First-principles data

With HSE06-D3(BJ)//r2SCAN+rVV10, we obtain for H2 adsorbed on amorphous HfO2 with 6.7 OH per nm², carrying the product of O-H* + Ru(dmpd)2 → O-Ru(dmpd)* + Hdmpd (1.19 nm² cell) (remark: not checked against measurements; one patch of a glass that a learned potential made; the precursor's own reaction is doubtful) a non-dissociative adsorption energy (negative if bound) of -0.37 eV.